Calculated properties

amorphous HfO2 with 6.7 OH/nm², reaction O-H* + Hf(NO3)4 → O-Hf(NO3)3* + HNO3 at a full inhibitor layer of butanethiol (bound by BuSH + OH* → C4H9S* + H2O; 3.3 per nm²), less one molecule per cell,, 1.19 nm² cell / HSE06-D3(BJ)//r2SCAN+rVV10 (remark: not checked against measurements; a higher saddle may lie on the way; an unconfirmed saddle; one patch of a glass that a learned potential made) / transition-state energy referenced to the reactants at infinite separation: -1.25 eV / activation barrier relative to the adsorbed state: 0.38 eV / transition-state destabilization by the inhibitor (positive if raised), inhibited minus uninhibited surface at their respective best sites: 0.24 eV